Relaxed structures from a DFT study of B on C's site in SiC (P63mc); 4H polytype

They can include metastable forms, forms that only their symmetry keeps from distorting, and reference structures, such as a clean host or a free molecule. Many lattices were held, and may come from another functional. Learned potentials proposed many of the starting structures, and made any amorphous part.

A supercell with the defect (1 B, 79 C and 80 Si atoms, net moment 1 μB), relaxed in r2SCAN:
160
Lattice="-6.1558 10.6622 0 7.6948 -2.6655 -10.0772 -12.3116 -5.3311 0" pbc="T T T"
Si -4.615 2.67 -10.076
C -6.151 -5.327 -8.188
C -3.084 -5.332 -8.189
C -7.695 -2.661 -8.19
C -4.632 -2.663 -8.19
C -1.585 -2.666 -8.189
B 1.519 -2.696 -8.211
C 4.657 -2.66 -8.187
C -9.234 -0.002 -8.189
C -6.156 0.003 -8.19
C -3.079 0.003 -8.188
C -0.003 -0.007 -8.19
C 3.093 0.01 -8.187
C -10.76 2.666 -8.189
C -7.696 2.659 -8.19
C -4.616 2.672 -8.188
C -1.54 2.664 -8.19
C 1.539 2.662 -8.189
C -6.175 5.312 -8.19
C -3.079 5.33 -8.192
C 0.003 5.332 -8.188
Si -4.616 -6.22 -7.557
Si -6.161 -3.552 -7.558
Si -3.101 -3.554 -7.559
Si -7.694 -0.885 -7.559
Si -4.62 -0.887 -7.56
Si -1.546 -0.896 -7.554
Si 4.629 -0.885 -7.552
Si -9.23 1.775 -7.558
Si -6.156 1.781 -7.56
Si -3.081 1.779 -7.557
Si 0.003 1.781 -7.552
Si 3.083 1.786 -7.556
Si -7.705 4.435 -7.559
Si -1.532 4.446 -7.553
Si 1.54 4.442 -7.558
Si -4.625 4.455 -7.555
Si 0.021 7.112 -7.556
Si -0.059 -3.562 -7.537
Si 1.561 -0.844 -7.511
Si -3.015 7.124 -7.526
C -7.693 -6.218 -5.657
C -9.235 -3.553 -5.664
C -6.159 -3.553 -5.664
C -3.085 -3.555 -5.664
C -10.775 -0.891 -5.666
C -7.696 -0.888 -5.667
C -4.618 -0.888 -5.667
C -1.539 -0.891 -5.661
C -12.306 1.778 -5.661
C -9.234 1.775 -5.664
C -6.156 1.78 -5.666
C -3.08 1.779 -5.664
C -0.002 1.777 -5.662
C -10.774 4.442 -5.662
C -7.7 4.441 -5.664
C -1.539 4.443 -5.662
C -4.62 4.45 -5.662
C 1.542 -0.871 -5.636
C -6.179 7.101 -5.636
C -3.058 7.107 -5.638
Si -9.226 -5.327 -5.025
Si -6.153 -5.329 -5.037
Si -7.696 -2.665 -5.042
Si -4.618 -2.665 -5.042
Si -1.549 -2.669 -5.027
Si -12.311 0.001 -5.037
Si -9.235 -0.002 -5.043
Si -6.155 0.002 -5.044
Si -3.078 -0.001 -5.042
Si -0.006 0.001 -5.028
Si -13.841 2.668 -5.024
Si -10.769 2.666 -5.037
Si -7.695 2.666 -5.042
Si -4.618 2.671 -5.043
Si -1.542 2.665 -5.037
Si 1.539 2.665 -5.037
Si -9.235 5.331 -5.039
Si -6.164 5.33 -5.031
Si -3.078 5.33 -5.032
Si -4.623 7.99 -5.043
C -7.699 -2.669 -3.159
C -4.614 -2.667 -3.158
C -12.313 -0.001 -3.15
C -9.239 -0.004 -3.159
C -6.156 -0.001 -3.159
C -3.075 -0.002 -3.158
C -7.695 2.667 -3.157
C -4.617 2.669 -3.158
C -4.617 7.995 -3.15
C -9.23 -5.331 -3.142
C -10.774 -2.667 -3.15
C -0.002 -0.001 -3.144
C -13.845 2.668 -3.14
C -10.771 2.665 -3.149
C -1.54 2.665 -3.15
C -12.31 5.332 -3.148
C -9.233 5.33 -3.149
C -6.158 5.326 -3.143
C -3.078 5.329 -3.145
C -7.7 7.997 -3.141
Si -10.772 -4.444 -2.517
Si -7.692 -4.442 -2.516
Si -12.312 -1.778 -2.518
Si -9.233 -1.778 -2.522
Si -6.157 -1.785 -2.537
Si -3.08 -1.776 -2.518
Si -13.85 0.888 -2.517
Si -10.773 0.887 -2.52
Si -7.702 0.888 -2.535
Si -4.61 0.89 -2.534
Si -1.54 0.887 -2.517
Si -6.155 3.55 -2.519
Si -15.389 3.552 -2.517
Si -12.307 3.556 -2.514
Si -9.231 3.553 -2.519
Si -3.078 3.552 -2.517
Si -10.771 6.22 -2.52
Si -7.695 6.218 -2.517
Si -4.618 6.217 -2.518
Si -6.156 8.883 -2.517
C -6.157 -1.798 -0.659
C -7.71 0.892 -0.656
C -4.602 0.893 -0.655
C -10.77 -4.442 -0.624
C -12.311 -1.777 -0.625
C -9.234 -1.777 -0.627
C -13.851 0.89 -0.624
C -10.776 0.889 -0.626
C -1.535 0.889 -0.624
C -6.154 3.549 -0.623
C -15.389 3.553 -0.623
C -12.308 3.557 -0.621
C -9.23 3.553 -0.623
C -3.076 3.554 -0.623
C -13.849 6.219 -0.623
C -10.769 6.22 -0.624
C -7.693 6.219 -0.622
C -4.617 6.218 -0.623
C -9.233 8.887 -0.623
C -6.154 8.884 -0.622
Si -6.154 -0.006 -0.055
Si -12.308 -5.331 -0.001
Si -10.773 -2.665 0
Si -7.694 -2.663 -0.001
Si -12.314 0 0
Si -9.235 0 -0.001
Si -3.077 0.003 -0.003
Si -13.849 2.667 -0.001
Si -10.771 2.665 0
Si -7.691 2.655 -0.006
Si -4.615 2.657 -0.005
Si -1.538 2.665 0
Si -15.388 5.33 -0.001
Si -9.232 5.331 -0.003
Si -6.155 5.327 -0.002
Si -3.078 5.33 -0.002
Si -10.776 8.003 -0.006
Si -7.695 7.997 -0.001
Si -4.617 7.995 -0.001

A supercell with the defect (1 B, 47 C and 48 Si atoms, net moment 1 μB), relaxed in r2SCAN:
96
Lattice="9.2337 5.3311 0 -9.2337 5.3311 0 0 5.3311 10.0772" pbc="T T T"
B 1.565 2.641 1.868
C -1.569 2.67 1.891
C -6.137 5.301 1.888
C -3.078 5.33 1.89
C -0.018 5.349 1.89
C 3.078 5.324 1.887
C 6.154 5.33 1.891
C -4.581 7.993 1.889
C -1.529 8.002 1.887
C 1.538 7.997 1.889
C 4.613 7.983 1.887
C 0.004 10.662 1.886
Si -4.613 4.431 2.523
Si -1.548 4.445 2.525
Si 4.616 4.432 2.523
Si -6.111 7.086 2.54
Si -3.066 7.109 2.522
Si -0.003 7.122 2.522
Si 3.071 7.112 2.524
Si 6.142 7.103 2.523
Si -1.545 9.778 2.525
Si 1.545 9.782 2.523
Si -0.055 1.788 2.557
Si 1.506 4.487 2.555
C -1.54 4.44 4.418
C 1.534 4.457 4.435
C -6.135 7.096 4.439
C -3.073 7.105 4.414
C 0 7.109 4.413
C 3.078 7.107 4.413
C 6.155 7.104 4.414
C -4.616 9.768 4.416
C -1.539 9.772 4.414
C 1.541 9.776 4.415
C 4.62 9.768 4.415
C -0.018 12.435 4.438
Si -3.078 5.33 5.041
Si -0.007 5.334 5.047
Si 3.084 5.331 5.042
Si -7.688 7.991 5.032
Si -4.611 7.991 5.049
Si -1.539 7.995 5.039
Si 1.539 7.998 5.038
Si 4.619 7.994 5.038
Si -3.078 10.66 5.041
Si 0 10.66 5.044
Si 3.084 10.66 5.045
Si 7.688 7.997 5.052
C -0.008 5.331 6.926
C -4.613 7.998 6.934
C -1.543 7.996 6.921
C 1.538 7.996 6.921
C 4.62 7.993 6.921
C -6.151 10.66 6.923
C -3.077 10.662 6.928
C -0.001 10.664 6.924
C 3.078 10.661 6.926
C 6.154 10.663 6.928
C -1.543 13.33 6.934
C 1.539 13.328 6.924
Si 1.539 6.214 7.543
Si -0.007 8.889 7.546
Si 3.084 8.887 7.545
Si -1.542 6.223 7.559
Si -6.156 8.885 7.556
Si -3.078 8.887 7.56
Si 6.153 8.888 7.56
Si -4.617 11.552 7.557
Si -1.54 11.552 7.558
Si 1.538 11.551 7.555
Si 4.615 11.551 7.559
Si -0.001 14.218 7.557
C 1.541 6.206 9.422
C -0.014 8.894 9.424
C 3.094 8.893 9.422
C -1.541 6.224 9.454
C -6.156 8.885 9.451
C -3.08 8.888 9.455
C 6.156 8.889 9.454
C -4.617 11.553 9.452
C -1.541 11.555 9.453
C 1.537 11.552 9.452
C 4.615 11.552 9.454
C 0 14.22 9.452
Si 1.54 8 10.024
Si 0.005 5.34 10.069
Si -4.618 7.996 10.073
Si -1.537 8.001 10.073
Si 4.616 7.998 10.075
Si -6.157 10.664 10.074
Si -3.079 10.664 10.075
Si -0.002 10.66 10.07
Si 3.075 10.656 10.069
Si 6.155 10.663 10.076
Si -1.538 13.331 10.072
Si 1.539 13.33 10.073

A supercell with the defect (1 B, 47 C and 48 Si atoms, net moment 1 μB), relaxed in HSE06:
96
Lattice="9.2337 5.3311 0 -9.2337 5.3311 0 0 5.3311 10.0772" pbc="T T T"
B 1.571 2.635 1.862
C -1.571 2.671 1.891
C -6.136 5.301 1.888
C -3.079 5.331 1.89
C -0.02 5.348 1.89
C 3.074 5.317 1.887
C 6.153 5.33 1.892
C -4.579 7.993 1.889
C -1.528 8.004 1.887
C 1.537 7.997 1.89
C 4.611 7.982 1.888
C 0.007 10.669 1.886
Si -4.612 4.429 2.522
Si -1.55 4.446 2.526
Si 4.617 4.43 2.524
Si -6.102 7.082 2.542
Si -3.063 7.109 2.522
Si -0.003 7.122 2.522
Si 3.07 7.11 2.524
Si 6.141 7.102 2.523
Si -1.544 9.779 2.525
Si 1.547 9.783 2.523
Si -0.063 1.791 2.563
Si 1.5 4.493 2.561
C -1.541 4.44 4.418
C 1.533 4.456 4.436
C -6.134 7.096 4.44
C -3.073 7.105 4.415
C 0 7.109 4.414
C 3.078 7.106 4.413
C 6.155 7.104 4.415
C -4.616 9.767 4.416
C -1.539 9.773 4.415
C 1.541 9.776 4.415
C 4.62 9.767 4.415
C -0.018 12.436 4.44
Si -3.079 5.33 5.041
Si -0.009 5.334 5.048
Si 3.084 5.331 5.042
Si -7.688 7.991 5.032
Si -4.61 7.992 5.049
Si -1.54 7.995 5.038
Si 1.539 7.998 5.037
Si 4.619 7.993 5.037
Si -3.079 10.66 5.041
Si -0.001 10.66 5.044
Si 3.084 10.66 5.045
Si 7.686 7.998 5.053
C -0.008 5.332 6.927
C -4.613 7.998 6.935
C -1.543 7.996 6.921
C 1.538 7.996 6.921
C 4.62 7.993 6.92
C -6.151 10.66 6.923
C -3.077 10.662 6.928
C -0.001 10.665 6.924
C 3.078 10.662 6.926
C 6.153 10.663 6.929
C -1.543 13.33 6.936
C 1.539 13.328 6.925
Si 1.539 6.214 7.541
Si -0.008 8.889 7.545
Si 3.084 8.887 7.543
Si -1.543 6.223 7.559
Si -6.156 8.885 7.557
Si -3.078 8.887 7.561
Si 6.152 8.888 7.561
Si -4.617 11.552 7.557
Si -1.54 11.553 7.559
Si 1.538 11.551 7.555
Si 4.615 11.551 7.559
Si 0 14.218 7.557
C 1.541 6.205 9.42
C -0.014 8.894 9.423
C 3.094 8.893 9.42
C -1.541 6.224 9.455
C -6.156 8.885 9.451
C -3.08 8.888 9.455
C 6.156 8.889 9.454
C -4.617 11.553 9.452
C -1.541 11.555 9.454
C 1.537 11.552 9.452
C 4.615 11.551 9.455
C 0.001 14.221 9.453
Si 1.542 8 10.014
Si 0.005 5.341 10.068
Si -4.618 7.996 10.073
Si -1.537 8.001 10.072
Si 4.616 7.998 10.075
Si -6.156 10.664 10.073
Si -3.079 10.664 10.075
Si -0.002 10.66 10.069
Si 3.074 10.655 10.067
Si 6.155 10.663 10.076
Si -1.537 13.332 10.072
Si 1.539 13.33 10.073

A supercell with the defect (1 B, 47 C and 48 Si atoms, net moment 1 μB), relaxed in PBEsol:
96
Lattice="9.2337 5.3311 0 -9.2337 5.3311 0 0 5.3311 10.0772" pbc="T T T"
Si 4.614 2.668 -0.001
B 1.559 2.647 1.875
C -1.569 2.667 1.89
C -6.137 5.302 1.888
C -3.078 5.33 1.89
C 3.081 5.33 1.887
C 6.154 5.329 1.891
C -0.016 5.35 1.889
C -4.582 7.993 1.889
C -1.53 8.001 1.887
C 1.538 7.997 1.889
C 4.613 7.985 1.887
C 0 10.657 1.887
Si -4.612 4.431 2.523
Si -1.545 4.444 2.525
Si 4.615 4.433 2.523
Si -6.116 7.089 2.54
Si -3.066 7.109 2.522
Si -0.003 7.121 2.522
Si 3.072 7.113 2.524
Si 6.143 7.103 2.523
Si -1.546 9.776 2.525
Si 1.543 9.782 2.523
Si -0.049 1.784 2.552
Si 1.513 4.482 2.55
C -1.539 4.439 4.417
C 1.536 4.458 4.435
C -6.135 7.096 4.439
C -3.073 7.104 4.414
C 0.001 7.109 4.413
C 3.079 7.107 4.412
C 6.156 7.103 4.414
C -4.615 9.767 4.415
C -1.539 9.771 4.414
C 1.541 9.775 4.414
C 4.621 9.768 4.415
C -0.017 12.434 4.437
Si -3.077 5.329 5.041
Si -0.005 5.333 5.047
Si 3.084 5.331 5.043
Si -7.688 7.992 5.028
Si -4.61 7.991 5.049
Si -1.538 7.994 5.039
Si 1.54 7.997 5.038
Si 4.62 7.993 5.038
Si -3.077 10.659 5.041
Si 0.001 10.66 5.044
Si 3.085 10.66 5.045
Si 7.689 7.995 5.051
C -0.008 5.332 6.927
C -4.613 7.998 6.934
C -1.543 7.995 6.921
C 1.538 7.996 6.921
C 4.62 7.993 6.921
C -6.15 10.661 6.923
C -3.077 10.662 6.928
C -0.001 10.664 6.925
C 3.077 10.661 6.926
C 6.153 10.663 6.928
C -1.544 13.33 6.935
C 1.538 13.328 6.923
Si 1.539 6.214 7.542
Si -0.007 8.889 7.546
Si 3.083 8.887 7.545
Si -1.542 6.222 7.559
Si -6.157 8.885 7.556
Si -3.078 8.887 7.56
Si 6.152 8.888 7.56
Si -4.617 11.552 7.558
Si -1.54 11.552 7.558
Si 1.538 11.552 7.555
Si 4.614 11.551 7.559
Si 0 14.218 7.556
C 1.54 6.206 9.422
C -0.014 8.895 9.424
C 3.092 8.893 9.424
C -1.542 6.224 9.454
C -6.157 8.886 9.451
C -3.08 8.888 9.454
C 6.155 8.889 9.454
C -4.618 11.553 9.452
C -1.541 11.555 9.453
C 1.537 11.553 9.452
C 4.615 11.552 9.453
C 0 14.22 9.452
Si 1.538 8.001 10.03
Si 0.004 5.339 10.07
Si -4.619 7.997 10.073
Si -1.537 8.002 10.074
Si -6.159 10.666 10.074
Si -3.079 10.664 10.075
Si -0.002 10.66 10.072
Si 3.074 10.657 10.071
Si 6.154 10.664 10.076
Si -1.539 13.331 10.072
Si 1.538 13.33 10.073

A supercell with the defect (1 B, 47 C and 48 Si atoms, net moment 1 μB), relaxed in RPBE:
96
Lattice="9.2337 5.3311 0 -9.2337 5.3311 0 0 5.3311 10.0772" pbc="T T T"
B 1.56 2.646 1.874
C -1.568 2.668 1.89
C -6.137 5.302 1.888
C -3.078 5.33 1.89
C -0.016 5.349 1.889
C 3.08 5.328 1.887
C 6.154 5.329 1.891
C -4.582 7.993 1.889
C -1.53 8.002 1.887
C 1.538 7.997 1.889
C 4.613 7.984 1.887
C 0.001 10.659 1.886
Si -4.612 4.432 2.523
Si -1.546 4.444 2.525
Si 4.615 4.433 2.524
Si -6.116 7.089 2.54
Si -3.066 7.109 2.523
Si -0.003 7.121 2.523
Si 3.071 7.112 2.524
Si 6.143 7.103 2.523
Si -1.545 9.777 2.525
Si 1.544 9.782 2.523
Si -0.049 1.786 2.552
Si 1.511 4.481 2.551
C -1.539 4.439 4.417
C 1.536 4.457 4.435
C -6.135 7.096 4.438
C -3.073 7.104 4.414
C 0.001 7.109 4.413
C 3.079 7.107 4.412
C 6.155 7.103 4.414
C -4.616 9.767 4.415
C -1.539 9.772 4.414
C 1.541 9.776 4.414
C 4.621 9.768 4.415
C -0.017 12.434 4.437
Si -3.077 5.329 5.041
Si -0.006 5.333 5.047
Si 3.084 5.331 5.042
Si -7.688 7.992 5.028
Si -4.61 7.991 5.049
Si -1.538 7.994 5.039
Si 1.54 7.997 5.037
Si 4.62 7.993 5.038
Si -3.078 10.659 5.041
Si 0.001 10.66 5.044
Si 3.085 10.66 5.045
Si 7.689 7.996 5.051
C -0.008 5.332 6.927
C -4.613 7.998 6.934
C -1.543 7.995 6.922
C 1.538 7.996 6.921
C 4.62 7.993 6.921
C -6.15 10.661 6.923
C -3.077 10.662 6.928
C -0.001 10.664 6.925
C 3.077 10.661 6.927
C 6.153 10.663 6.928
C -1.543 13.33 6.935
C 1.538 13.328 6.923
Si 1.539 6.214 7.543
Si -0.007 8.889 7.547
Si 3.083 8.887 7.545
Si -1.542 6.222 7.56
Si -6.157 8.885 7.556
Si -3.078 8.887 7.561
Si 6.152 8.888 7.561
Si -4.617 11.552 7.558
Si -1.54 11.552 7.558
Si 1.538 11.552 7.555
Si 4.614 11.551 7.559
Si 0 14.218 7.557
C 1.54 6.207 9.422
C -0.014 8.894 9.424
C 3.092 8.892 9.424
C -1.542 6.224 9.454
C -6.157 8.886 9.451
C -3.08 8.888 9.454
C 6.155 8.889 9.453
C -4.618 11.553 9.452
C -1.541 11.555 9.453
C 1.537 11.553 9.452
C 4.615 11.552 9.453
C 0 14.22 9.452
Si 1.538 8.001 10.03
Si 0.004 5.34 10.07
Si -4.619 7.997 10.073
Si -1.537 8.002 10.074
Si 4.614 7.998 10.076
Si -6.158 10.666 10.074
Si -3.079 10.664 10.075
Si -0.002 10.66 10.071
Si 3.074 10.657 10.07
Si 6.154 10.663 10.076
Si -1.538 13.331 10.072
Si 1.538 13.33 10.073
